{"compound": "titanite-type CaSi2O5", "space_group": "C2/c", "method": "DFT-r2SCAN", "conduction-band Fröhlich electron–phonon coupling constant": 1.91, "electron polaron binding energy [meV]": 176, "electron polaron mass [m₀]": 0.68, "Frohlich coupling strength for holes": 4.96, "h⁺ polaron binding energy [meV]": 484, "mean energy of the longitudinal polar phonons [meV]": 89}
{"compound": "Fe3Ni2", "space_group": "P4/mmm", "method": "DFT-r2SCAN", "percent expansion of the a axis for 1% volume expansion": 0.38, "axial strain εc (%) at a volume strain of 1%": 0.24}
{"compound": "CaBi2HfO6", "space_group": "R3", "system": "hole-type charge carriers", "method": "r2SCAN with spin–orbit coupling", "remark": "The holes are so heavy that they may hop rather than move in bands, which the calculation assumes", "thermoelectric power at 600 K and a carrier density of 1e+18 cm⁻³ [uV/K]": 829, "thermoelectric power at 600 K and a carrier density of 1e+19 cm⁻³ [uV/K]": 631, "thermoelectric power at 600 K and a carrier density of 1e+20 cm⁻³ [uV/K]": 432, "thermoelectric power at 600 K and a carrier density of 1e+21 cm⁻³ [uV/K]": 232}
{"compound": "Ga5P3Se2S", "space_group": "Pmm2", "method": "DFT-r2SCAN", "remark": "signs depend on the cell's orientation", "NLO coefficient d32 [pm/V]": 37.1, "NLO coefficient d31 [pm/V]": -36.5, "NLO coefficient d33 [pm/V]": -5.88}